Within r2SCAN+U, orthorhombic CaBiCrO₅ (space group Pbca, orthorhombic) is found to have a Li insertion capacity of 69 mAh/g. Within r2SCAN+U, α-MnMoO4-type CrVO4 (space group C2/m) is found to have a Li insertion capacity of 154 mAh/g. Within derived from the filling of voids (a learned potential's choice of filling), trigonal NiAsO₃ (space group P3̄1m, trigonal) (element: Li) is found to have a Li insertion capacity of 142 mAh/g.